Q: What does RPBE//rev-vdW-DF2 give for AlFI2* → AlI2* + F* on Al/Ir-terminated IrAl(110) (remark: further bonds break past the saddle)?
A: The activation barrier relative to the adsorbed reactant is 1.31 eV and the E_TS relative to the gas-phase reactant is -0.70 eV.

Q: What does LAK on r2SCAN geometries give for an O atom (bonded to 3 Ga at 1.81 to 1.94 Å) (the higher in coupling of 2 such) in amorphous Ga2O3 (no defects, quench #1) (remark: such values missed their lab check; a learned potential made the glass)?
A: The ¹⁷O C_Q is 5.49 MHz.

Q: What does r2SCAN+rVV10 give for Pt(MeCp)Me3 adsorbed on bare Si(100), with buckled dimers (p(2×2)) (coverage 0.85 per nm², intact) (remark: partly dissociated, with a bond stretched by over 18%; at best metastable, as a reacted form is lower in r2SCAN+rVV10)?
A: The shortest bond from adsorbate Pt to surface Si is 2.45 Å, the shortest bond from adsorbate C to surface Si is 1.94 Å, the largest change in Pt-C bond length on adsorption is 2.258 Å, the maximum adsorption-induced C–C bond length change is 0.083 Å and the largest change in C-H bond length on adsorption is 0.031 Å.

Q: What does r2SCAN + defect scattering theory give for interstitial Mo in Mo5Si3 (space group I4/mcm) (having pushed one Si off its site) (remark: not checked against measurements; less reliable, as a host atom has left its site)?
A: The isotropic average of the dilute-limit defect resistivity per at.% is 113 μΩ cm per at.%, the residual resistivity increase per at.% of defects along [100], dilute limit is 104 μΩ cm per at.% and the c-axis residual resistivity per atomic percent in the dilute limit is 132 μΩ cm per at.%.